First-principles data

* Si dangling bond (backed by two Si and one Ge) with added H near the interface of HfO2/SiO2 on Si0.5Ge0.5(001) strained to Si, Si0.5Ge0.5 side, 0.6 Å from interface 1, i.e. the upper (001) face of Si0.5Ge0.5 meeting SiO2: r2SCAN meta-GGA (remark: one site in one model; shallow levels aren't counted; a lower structure may be missing) stable charge across the gap of Si0.5Ge0.5 0.00 e